Formula, Symmetry, Case, Theory, Remark, Result
AlN, "P63mc, hexagonal", "ordered alloy formed by replacing 1 out of every 6 Al atoms with Sc, WZ structure, P31m Al5ScN6 cell, charge state q = 0, tension ∥ [0001], other σij = 0", RPBE, not checked against measurements; earlier instabilities weren't tested, ideal tensile strength (first maximum of the true stress) 30.5 GPa; engineering strain corresponding to the ideal tensile strength 15 %; Δσ_ideal/σ_ideal(pure host) -14.1 %
Ga2O3, "C2/m, monoclinic", "β-Ga2O3 structure, b < c < a, β = 104°, uniaxial tensile stress along [100]", HSE06 on r2SCAN geometries, the same calculation in r2SCAN missed its lab check, theoretical tensile strength (estimated at the strain of the r2SCAN stress peak) 10.9 GPa